Relaxed structures from a DFT study of interstitial H near the interface of Al2SiO5 on GaN(0001)

They can include metastable forms and reference structures, such as a clean host or a free molecule. Learned potentials proposed many of the starting structures, and made any amorphous part.

A periodic cell (Al60Ga150H9N150O152Si30, charge -1), relaxed in HSE06:
551
Lattice="11.037 11.47 0 -11.92 11.47 0 0.5053 -0.5656 23.5528" pbc="T T T"
N -4.255 8.605 0.03
N 4.085 9.289 0.008
N -10.494 10.146 0.049
N -8.339 12.399 0.041
N 3.118 12.392 0.039
N 2.246 15.433 0.049
N 0.476 1.673 0.088
N 2.692 3.974 0.102
N -3.418 5.551 0.097
N -1.208 7.853 0.09
N 7.211 8.618 0.057
N 0.963 10.141 0.079
N -2.12 10.886 0.078
N 9.359 10.885 0.076
N -0.001 13.153 0.05
N -3.868 17.043 0.09
N -1.648 19.341 0.066
Ga -3.477 12.222 0.473
Ga 7.984 12.199 0.493
Ga -6.543 12.973 0.498
Ga 4.913 12.971 0.507
Ga -4.363 15.219 0.55
Ga 7.105 15.2 0.549
Ga 4.065 15.967 0.544
Ga 3.193 18.994 0.522
Ga 1.409 5.306 0.632
Ga -1.616 6.002 0.618
Ga -4.794 6.829 0.617
Ga 3.609 7.513 0.578
Ga -5.636 9.835 0.551
Ga 5.821 9.833 0.589
Ga -8.664 10.554 0.591
Ga 2.786 10.56 0.624
Ga -1.255 14.499 0.625
Ga -7.419 15.993 0.59
Ga 0.966 16.769 0.598
Ga -2.059 17.493 0.6
Ga -5.249 18.309 0.63
Ga -0.798 3.012 0.656
Ga 0.577 8.327 0.679
Ga -2.566 9.092 0.719
Ga -11.825 11.386 0.723
Ga -0.36 11.402 0.719
Ga -9.673 13.673 0.706
Ga 1.776 13.673 0.67
Ga 0.139 19.807 0.655
Ga -3.005 20.563 0.722
N -5.64 9.884 2.522
N 5.833 9.879 2.549
N -3.461 12.17 2.466
N 8.014 12.157 2.482
N -6.531 12.921 2.482
N 4.939 12.917 2.487
N -4.333 15.218 2.518
N 7.14 15.208 2.521
N 4.06 15.964 2.53
N 3.169 19.029 2.524
N -0.795 2.981 2.602
N 1.421 5.295 2.59
N -1.662 6.037 2.576
N -4.768 6.811 2.577
N 3.607 7.554 2.562
N 0.554 8.331 2.608
N -2.546 9.104 2.636
N -8.726 10.619 2.556
N 2.745 10.619 2.577
N -11.833 11.38 2.641
N -0.36 11.388 2.635
N -9.628 13.667 2.629
N 1.838 13.668 2.599
N -1.243 14.462 2.578
N -7.415 15.972 2.563
N 0.978 16.767 2.559
N -2.103 17.518 2.562
N -5.209 18.285 2.589
N 0.115 19.806 2.587
N -2.984 20.575 2.639
Ga 2.748 4.002 3.205
Ga -0.341 4.768 3.217
Ga -3.446 5.524 3.174
Ga 4.943 6.287 3.191
Ga -1.219 7.817 3.227
Ga -4.337 8.594 3.197
Ga 7.148 8.595 3.213
Ga -7.405 9.336 3.17
Ga 4.07 9.336 3.192
Ga -10.479 10.115 3.236
Ga 0.987 10.12 3.237
Ga -2.145 10.906 3.212
Ga 9.339 10.901 3.228
Ga -5.212 11.66 3.161
Ga 6.26 11.658 3.174
Ga -8.279 12.394 3.201
Ga 3.189 12.402 3.197
Ga 0.074 13.183 3.236
Ga -3.019 13.945 3.165
Ga 8.458 13.937 3.17
Ga -6.094 14.702 3.17
Ga 5.377 14.699 3.163
Ga 2.301 15.472 3.176
Ga -0.785 16.246 3.201
Ga -3.881 17.002 3.18
Ga 4.493 17.752 3.159
Ga 1.436 18.531 3.222
Ga -1.653 19.292 3.226
Ga 0.525 1.703 3.252
Ga 1.875 7.058 3.25
N -2.558 2.461 5.13
N -3.439 5.522 5.133
N -6.541 6.286 5.123
N 4.95 6.289 5.148
N -4.333 8.59 5.149
N -7.411 9.347 5.138
N -5.206 11.65 5.127
N 6.274 11.649 5.135
N -3.001 13.933 5.124
N -6.09 14.7 5.132
N 5.384 14.697 5.123
N 2.297 15.461 5.139
N -3.874 16.994 5.14
N 0.542 1.698 5.197
N 2.749 3.992 5.166
N -0.333 4.758 5.162
N 1.872 7.06 5.193
N -1.218 7.826 5.173
N 7.158 8.592 5.162
N 4.073 9.345 5.153
N -10.49 10.118 5.184
N 0.984 10.121 5.18
N -2.124 10.892 5.156
N 9.363 10.893 5.175
N -8.289 12.399 5.162
N 3.187 12.402 5.154
N 0.092 13.169 5.181
N -0.781 16.233 5.15
N 1.422 18.533 5.172
N -1.653 19.299 5.172
Ga 0.099 -0.088 5.825
Ga 2.314 2.212 5.816
Ga -0.793 2.976 5.784
Ga -3.887 3.734 5.758
Ga 4.514 4.514 5.791
Ga 1.433 5.269 5.803
Ga -1.668 6.03 5.763
Ga -4.78 6.795 5.757
Ga 6.712 6.8 5.78
Ga -7.842 7.564 5.793
Ga 3.649 7.564 5.816
Ga 0.551 8.34 5.815
Ga -2.564 9.1 5.774
Ga 8.926 9.097 5.796
Ga -5.656 9.864 5.784
Ga 5.833 9.861 5.797
Ga -8.724 10.615 5.821
Ga 2.756 10.616 5.81
Ga -0.354 11.382 5.806
Ga -3.445 12.159 5.786
Ga 8.034 12.159 5.796
Ga -6.528 12.923 5.782
Ga 4.95 12.919 5.781
Ga 1.866 13.682 5.796
Ga -1.238 14.45 5.775
Ga -4.323 15.207 5.766
Ga 4.062 15.978 5.766
Ga 0.987 16.742 5.785
Ga -2.106 17.509 5.776
Ga 0.108 19.809 5.83
N -0.778 2.977 7.734
N -3.882 3.727 7.711
N 4.515 4.52 7.749
N 1.442 5.273 7.75
N -1.655 6.024 7.703
N -4.785 6.789 7.709
N 6.717 6.796 7.726
N -7.841 7.559 7.744
N -2.561 9.091 7.721
N 8.939 9.094 7.743
N -5.658 9.862 7.741
N 5.84 9.855 7.747
N -3.43 12.148 7.737
N 8.046 12.156 7.746
N -6.535 12.927 7.733
N 4.95 12.918 7.732
N -1.225 14.442 7.725
N -4.319 15.194 7.72
N 4.057 15.975 7.721
N 0.992 16.743 7.732
N -2.093 17.508 7.717
N 0.104 -0.089 7.785
N 2.316 2.214 7.787
N 3.659 7.557 7.765
N 0.564 8.352 7.763
N -8.727 10.612 7.788
N 2.76 10.607 7.769
N -0.357 11.368 7.764
N 1.866 13.671 7.762
N 0.116 19.824 7.787
Ga -3.435 5.527 8.295
Ga -1.22 7.817 8.319
Ga -4.327 8.57 8.348
Ga -5.207 11.654 8.35
Ga -0.772 16.23 8.347
Ga -3.869 16.996 8.323
Ga 0.533 1.702 8.391
Ga -2.54 2.474 8.362
Ga 2.765 4.014 8.41
Ga -0.322 4.76 8.353
Ga -6.543 6.274 8.4
Ga 4.976 6.288 8.444
Ga 1.891 7.062 8.384
Ga 7.175 8.571 8.386
Ga -7.41 9.32 8.433
Ga 4.088 9.328 8.435
Ga 0.997 10.138 8.433
Ga -2.128 10.857 8.4
Ga 9.362 10.87 8.401
Ga 6.274 11.64 8.367
Ga -8.278 12.392 8.411
Ga 3.2 12.385 8.391
Ga 0.085 13.156 8.364
Ga -2.983 13.932 8.363
Ga -6.094 14.714 8.37
Ga 5.378 14.711 8.353
Ga 2.304 15.471 8.385
Ga 1.437 18.524 8.395
Ga -1.658 19.288 8.386
Ga -10.486 10.134 8.472
N -3.415 5.532 10.221
N -1.201 7.799 10.235
N -3.85 16.976 10.238
N -2.518 2.495 10.322
N -0.297 4.764 10.306
N 1.89 7.074 10.317
N -4.335 8.546 10.284
N 7.19 8.56 10.309
N 9.341 10.885 10.35
N -5.211 11.674 10.282
N 6.266 11.652 10.309
N 0.077 13.134 10.317
N -2.961 13.924 10.328
N -6.101 14.722 10.323
N 5.372 14.724 10.302
N -0.755 16.215 10.286
N 1.434 18.522 10.328
N -1.639 19.266 10.329
N 0.527 1.711 10.354
N 2.766 4.027 10.389
N 4.993 6.276 10.412
N -7.404 9.286 10.395
N 4.099 9.307 10.386
N 0.997 10.172 10.425
N -2.157 10.838 10.376
N -8.275 12.39 10.381
N 3.204 12.375 10.354
N 2.291 15.466 10.353
N 4.485 17.717 10.365
N -10.488 10.17 10.486
Ga -3.879 3.78 10.84
Ga -1.655 6.039 10.821
Ga -4.308 15.222 10.836
Ga 2.305 2.22 10.899
Ga -4.766 6.762 10.883
Ga 0.542 8.338 10.869
Ga -5.625 9.856 10.908
Ga -3.466 12.147 10.946
Ga 8.018 12.174 10.906
Ga -6.511 12.927 10.94
Ga 4.961 12.923 10.912
Ga 1.85 13.658 10.861
Ga -1.194 14.453 10.931
Ga -2.105 17.479 10.876
Ga 0.024 -0.051 11.03
Ga -0.763 3.015 10.972
Ga 1.445 5.327 10.968
Ga 6.783 6.797 11.023
Ga -2.565 9 10.981
Ga 8.927 9.057 11.042
Ga 5.88 9.833 10.974
Ga -0.416 11.38 11.012
Ga 4.047 15.959 11.04
Ga 0.975 16.761 10.966
Ga 0.112 19.793 10.957
Ga 4.531 4.527 11.069
Ga 3.649 7.537 11.095
Ga -8.652 10.595 11.115
Ga 2.819 10.584 11.09
Ga 3.171 18.975 11.12
H -2.408 8.686 12.476
H 9.169 9.057 12.553
O -5.248 10.212 12.614
O -3.899 3.784 12.692
O -1.709 5.655 12.661
O -4.638 6.379 12.672
O 0.454 8.36 12.667
O 6.202 9.917 12.719
O 1.838 13.482 12.717
O -4.338 15.17 12.72
O -2.157 16.99 12.69
O 2.271 2.118 12.764
O 3.475 7.15 12.845
O -3.545 12.46 12.834
O 7.866 12.471 12.766
O -6.433 13.245 12.819
O 5.018 13.242 12.776
O -0.711 14.551 12.78
O 0.719 16.896 12.848
O -4.737 18.022 12.753
O 0.39 19.687 12.766
O -0.367 0.404 12.869
O -0.343 3.198 12.875
O 1.21 5.484 12.876
O 3.277 10.443 12.87
O -8.046 10.543 12.863
O -0.79 11.779 12.886
O 3.714 15.602 12.914
O 3.055 18.548 12.898
O 4.287 4.205 12.969
Al -4.78 13.602 13.45
Al 6.676 13.672 13.377
Al -3.809 16.743 13.384
Al 0.618 1.807 13.528
Al -0.337 4.885 13.463
Al -3.291 5.383 13.483
Al 0.222 13.19 13.487
Al -0.796 16.192 13.497
Al -8.015 13.734 13.606
Al 3.441 13.656 13.588
Al 9.067 11.674 13.825
Al 1.675 18.068 13.827
Al 2.321 6.486 13.878
Al -2.351 11.6 13.867
Si -4.884 10.002 14.129
O -3.174 9.988 14.116
Si 0.57 8.751 14.178
Si 6.576 9.78 14.248
Si 0.163 20.345 14.217
Al -5.111 7.007 14.286
O 8.248 10.129 14.341
O -10.021 10.228 14.398
O 1.279 10.178 14.426
Si -8.511 10.837 14.366
Si 2.838 10.763 14.375
Si 3.83 16.196 14.449
Si 4.495 4.756 14.525
H -2.169 15.343 14.53
O -3.346 6.977 14.615
O -5.472 8.616 14.681
O 3.028 12.332 14.659
O -8.384 12.402 14.684
O -1.323 20.568 14.667
O 5.102 17.05 14.829
O -2.708 4.468 14.882
O 6.263 8.364 14.906
O 5.722 5.607 14.962
O 1.411 7.561 14.969
O -0.821 8.387 14.958
Al -2.579 8.504 15.009
O 6.68 13.812 15.046
O 3.089 5.418 15.132
O 5.966 10.974 15.133
O -5.326 11.154 15.146
O -4.572 13.917 15.109
O -7.632 14.683 15.138
O 3.697 14.669 15.118
O -0.7 16.902 15.149
O 2.496 16.916 15.11
O 0.783 19.066 15.085
O 0.896 1.798 15.186
O -0.334 5.43 15.201
O 9.35 12.623 15.194
O 0.369 13.221 15.161
O -3.638 16.917 15.153
O -2.144 12.216 15.423
Al 6.885 6.875 15.585
Al 9.158 9.19 15.594
O 3.499 10.231 15.823
O -7.841 10.303 15.829
Si -2.19 16.332 15.772
Si -1.721 4.94 15.996
O -3.514 19.228 16.198
Al 0.066 7.025 16.276
Al -0.348 18.255 16.436
Al 1.169 1.014 16.633
O -2.877 9.121 16.551
Al -6.217 11.011 16.642
Al 0.659 12.465 16.63
Si -5.118 13.882 16.585
Si 6.331 13.87 16.562
Al -1.853 1.793 16.718
Al 5.207 11.018 16.658
Al -8.055 13.813 16.705
Al 3.387 13.796 16.707
O -6.45 12.921 16.81
O 4.998 12.913 16.847
Al -2.352 13.136 16.799
O -1.916 14.934 16.757
O -1.328 3.578 16.874
O -1.868 6.247 16.94
O 9.141 10.331 16.911
O -10.642 10.733 16.851
O 0.767 10.708 16.907
Al 2.746 5.055 16.979
O 1.167 15.089 17.034
Al 2.286 16.494 17.005
O -1.945 17.461 17.022
O 1.688 3.604 17.056
O -5.283 15.321 17.22
O 6.153 15.316 17.188
O 1.397 6.263 17.275
Al 2.646 10.68 17.348
O -9.116 12.537 17.328
O 2.31 12.525 17.294
O -0.798 19.757 17.3
O 6.564 6.739 17.445
Al -8.791 10.684 17.361
O 7.542 13.132 17.443
O 1.028 17.732 17.417
O -0.26 8.228 17.541
O -4.005 13.088 17.536
O 4.039 3.859 17.695
O 3.798 6.585 17.694
O -4.813 6.754 17.74
Al -0.364 14.903 17.731
O 3.564 15.285 17.722
O 3.425 18.048 17.717
O -0.244 1.512 17.833
Al 0.207 3.411 17.828
O -4.955 10.089 17.787
O 6.566 10.268 17.834
O -0.713 12.979 17.846
Al -3.351 18.425 17.9
Si -0.089 21.035 17.899
Si 0.419 9.552 18.024
Si -3.339 9.659 17.952
Al -3.102 6.745 18.247
O -9.506 9.123 18.168
O 2.039 9.13 18.199
Si 8.183 10.035 18.163
O -7.249 10.794 18.198
O 4.19 10.787 18.171
Si 5.263 6.897 18.428
Al 2.293 7.356 18.379
O -2.595 11.059 18.413
Al 1.963 18.857 18.439
Si -6.192 6.85 18.543
Al -6.339 15.547 18.577
Al 5.141 15.468 18.596
O 8.389 8.546 18.771
O -3.13 8.389 18.954
O 5.04 8.315 19.14
O 8.578 11.42 19.076
O -0.756 21.842 19.099
Al -6.061 10.031 19.226
Al -1.222 11.698 19.233
O -0.707 15.69 19.228
O -3.169 16.974 19.186
O -0.168 4.182 19.329
O -2.669 5.342 19.282
O -6.552 8.267 19.288
Al 5.368 10.083 19.254
O -0.14 10.377 19.255
Al 10.257 11.813 19.309
Al 7.266 12.994 19.376
Al -4.368 13.204 19.397
O -2.273 2.604 19.513
O 5.44 5.619 19.468
O -2.838 14.175 19.512
O 4.925 16.985 19.546
O 5.903 14.21 19.598
O -5.743 14.266 19.623
Si -2.287 15.752 19.681
Si -1.762 4.146 19.76
O 2.038 6.936 19.984
O -4.863 11.561 19.982
O 1.628 18.478 20.044
O 6.293 11.584 20.069
O -1.255 12.468 20.88
O -0.723 1.01 20.979
O 5.221 9.939 21.135
O -6.127 9.989 21.077
O 1.444 2.586 21.323
O 2.304 4.745 21.314
O -2.091 7.266 21.336
O -5.132 7.454 21.338
O 7.889 9.863 21.333
O -10.15 11.114 21.312
O 0.963 14.059 21.284
O 4.183 14.204 21.315
O -1.892 15.436 21.319
O 1.839 16.221 21.285
O -2.55 18.848 21.324
O -1.404 3.889 21.383
O 6.296 7.497 21.387
O 2.837 8.914 21.434
O -8.555 9.029 21.393
O -3.456 9.849 21.363
O 1.335 11.114 21.372
O -4.283 13.446 21.355
O 7.272 13.357 21.352
O -7.326 14.096 21.417
Si 5.849 14.372 21.414
O -0.231 20.174 21.447
Al -5.807 5.824 21.498
Al 5.638 5.876 21.492
O 0.346 6.087 21.518
Si 2.352 6.386 21.468
O 4.011 6.65 21.471
Al -6.872 8.402 21.526
O 0.162 8.703 21.481
Si -4.737 10.798 21.475
Si 6.596 10.788 21.516
Al -2.511 13.719 21.501
Si -5.699 14.4 21.51
Al -0.025 15.753 21.52
O -5.263 15.948 21.476
O 6.308 15.92 21.474
O -0.154 17.561 21.474
Si 1.955 17.847 21.482
O 3.603 18.119 21.498
Al -2.025 2.174 21.581
Al 0.458 4.254 21.554
Al 4.548 8.388 21.646
Al -3.559 8.123 21.662
Al 7.874 8.153 21.701
Al 0.375 12.485 21.739
Al 2.599 14.708 21.747
Al 0.88 1.016 21.792
Al 3.049 3.241 21.809
Si -9.957 9.606 21.828
Si -0.614 7.34 21.895
Si 1.479 9.595 21.865
Si -1.062 18.839 21.863
H -2.947 4.992 22.632
H -1.608 10.234 22.614
H 9.883 10.244 22.612
H -7.89 11.842 22.576
H 3.568 11.808 22.574
H -3.392 16.485 22.625
N -4.759 11.134 23.249
N 6.674 11.112 23.286
N 2.306 6.529 23.388
N -2.473 13.437 23.41
N 5.865 14.139 23.382
N -5.619 14.171 23.422
N 1.867 18.002 23.364
N -2.023 1.939 23.468
N 0.209 4.177 23.517
N -6.006 5.7 23.515
N 5.454 5.721 23.535
N -6.854 8.731 23.496
N -0.246 15.663 23.488
